Computed values

PBEsol on rescaled r2SCAN geometries predicts that the V_Si–F complex in hexagonal Si<sub>3</sub>Ti<sub>5</sub> (P6<sub>3</sub>/mcm, No. 193) (F in 3-fold Ti coordination) (remark: not checked against measurements) has a vacancy trapping energy of interstitial fluorine neglecting zero-point energy (positive when trapping is favorable) of 0.19 eV and a zero-point-corrected vacancy binding energy E<sub>bind</sub> of interstitial F (ZPE from r2SCAN, positive when binding is favorable) of 0.19 eV.